{"compound": "clean W(110) surface", "system": "surface W atom (bonded to H and 10 W, and to C of the adsorbate; level with the adsorbate-free surface's top heavy atom; one of 4 alike) beside reacted InMe3 (split into CH3In (on W) and 2 × CH3 (on W)), adsorbed at an areal density of 0.88/nm²", "method": "r²SCAN+rVV10", "remark": "other products may be lower", "bond length W-H [Å]": 2.21, "shortest bond length W-W [Å]": 2.70, "longest bond length W-W [Å]": 3.15, "bond length W-C (to the adsorbate) [Å]": 2.42}